hydrolytic Si–N scission mediated by aqueous H2SO4 in a Si(NHSiH3)2(OH)-NHSiH3 cluster representing silicon nitride, 3 further explicit waters, etchant at 1 mol/L, its parts already together, associative path by PBE0-D3(BJ)/SMD//B3LYP-D4 (remark: this method missed its lab check; ωB97M-V's Si-N barriers are far below those from measured etch rates) → Gibbs energy of activation at 25 °C taken as the largest increase from the reactants or any preceding minimum 38.1 kJ/mol, log₁₀(k_TST/s⁻¹) per bond (25 °C, [preassociated etchant] = 1 M) 6.1
Mo in Im-3m, adsorbed atomic H on the (110) surface, unreconstructed, with the step along [1-11], on the vicinal (5 4 -1) surface with terraces 11.5 Å wide, one H per 8.1 Å of step by RPBE on rescaled PBEsol geometries (remark: not checked against measurements) → E_terrace − E_step (total energies at the most stable site of each kind, positive if the step is preferred) 0.10 eV, shift in step-edge energy per unit length for terrace-to-step transfer of hydrogen -12 meV/Å, base-10 logarithm of the occupation of the most favourable step site relative to the most favourable terrace site (dilute Boltzmann approximation, 25 °C) 1.6, base-10 logarithm of the occupation of the most favourable step site relative to the most favourable terrace site (dilute Boltzmann approximation, 200 °C) 1.0, base-10 logarithm of the occupation of the most favourable step site relative to the most favourable terrace site (dilute Boltzmann approximation, 400 °C) 0.7
an adatom of Si on free-standing monolayer 2H-MoSe2 by rev-vdW-DF2 (remark: the same atoms are lower as another defect; not checked against measurements) → formation energy when neutral (from diamond-structure Si) 3.28 eV
amorphous In-Ga-Zn oxide (In:Ga:Zn = 5:1:6), O atom (bonded to 2 In, 1 Ga and 1 Zn; 2.64 Å from the defect) at an O vacancy holding one H (charge -1; as H on metal; the missing O was bonded to 1 In, 1 Ga and 2 Zn; nearest metals Zn at 2.0 Å, In at 2.1 Å, Zn at 2.3 Å, Ga at 2.4 Å and Zn at 2.9 Å) by DFT (r2SCAN) (remark: not checked against measurements; a learned potential made the glass; it may ionize in a larger cell; metals trap two of the electrons, and in HSE06 such forms are almost never as stable as charge +1; without the cell's charged background, about 0.2 eV higher per unit of positive charge; with the core hole its sign may differ) → O 1s XPS binding energy shift (initial-state approximation) referenced to the mean of all O sites in the defect-free film 0.35 eV, ΔEB(O 1s, initial state) with respect to the same site in the defect-free cell 0.29 eV
dissociation of adsorbed SiClN(CH3)2 into adsorbed N(CH3)2 and SiCl on the Si-terminated NiSi2(111) surface by optB88-vdW//rev-vdW-DF2 (remark: the same calculation in rev-vdW-DF2 missed its lab check) → Ea from the adsorbed reactant 0.38 eV
dissociative electron attachment to gas-phase (CH2SiH3)2 yielding SiH3CH2CH2SiH2⁻ + H, parent molecule: 1,4-disilabutane by ωB97M-V//ωB97X-D3(BJ) (remark: not checked against measurements) → thermochemical threshold at 0 K 2.48 eV
the reactant complex of the gas-phase reaction HfCpCl3 + cyclo[OSiH2OSiH2] → Hf(OSiH2OSiH2(cyclo[CHCHCHCHCH]))Cl3, singlet; second reactant: a molecular model of a siloxane ring of two Si; surface modeled: silica by ωB97X-D3(BJ) → d(Hf–C) for the bond broken by the reaction 2.47 Å, Hf-C Mayer bond order (bond broken by the reaction) 1.90, d(Si–O) for the bond broken by the reaction 1.71 Å, Si-O Mayer bond order (bond broken by the reaction) 0.83, Hf-O bond distance (bond that forms during the reaction) 2.18 Å, Mayer bond order for the hafnium–oxygen bond established in the course of the reaction 0.40
ZnInGaO4 in R3m, Li on Ga's site by DD-RSH-CAM (remark: the host's gap may be too wide) → (+1/0) charge transition level above the VBM 1.54 eV, (+1/0) charge transition level below the CBM 2.92 eV, (0/-1) charge transition level above the VBM 2.05 eV, (0/-1) charge transition level below the CBM 2.42 eV, (-1/-2) charge transition level above the VBM 2.98 eV, (-1/-2) charge transition level below the CBM 1.49 eV
layered hexagonal AlN alloyed with Ca and Si (8.33% and 8.33% of the cation sublattice, respectively), flat layers imposed, clamped to the wurtzite phase's (0001) plane at 0% biaxial strain, one quasi-random Al40Ca4Si4N48 cell by r2SCAN+rVV10 → V per cation 19.12 Å3, c/a ratio 1.425, in-plane film stress, averaged over the two in-plane directions (tensile > 0) -32.6 GPa
La-doped layered hexagonal Al0.67Sc0.33N (8.33% of cation sites, layers held flat), clamped to the wurtzite phase's (0001) plane at 0% biaxial strain, one quasi-random Al28Sc16La4N48 cell by DFT (PBEsol) (remark: not checked against measurements) → energy relative to the wurtzite film 262.2 meV per formula unit
nitrogen substituting for oxygen in amorphous indium gallium zinc oxide (In:Ga:Zn = 1:4:1), at an O site originally bonded to Ga at 1.88 Å, Ga at 1.89 Å, Ga at 2.00 Å, Fermi level at the conduction band minimum, against ½N2 and ½O2 by HISS (remark: a learned potential made the glass; not checked against measurements, and a related check on crystals missed; one site in one model; may include the glass's own relaxation; includes a lasting rearrangement of the glass) → E_f (q = +1) 7.05 eV
an isolated pair of neutral Na and Br atoms, lowest electronic state found, relative to the separate atoms by scalar-relativistic LDA (remark: not checked against measurements) → pair interaction energy at an interatomic distance of 0.5 Å 788.2 eV, pair interaction energy at an interatomic distance of 0.6 Å 461.0 eV, pair interaction energy at an interatomic distance of 0.7 Å 269.8 eV, pair interaction energy at an interatomic distance of 0.8 Å 160.2 eV, pair interaction energy at an interatomic distance of 0.9 Å 98.62 eV, pair interaction energy at an interatomic distance of 1 Å 63.22 eV